Task: estimate the PET-MAD-S 1.6 (machine-learned potential) result for Ca2TiO4 (I4/mmm, #139).
Answer: average volume per atom 12 Å³/atom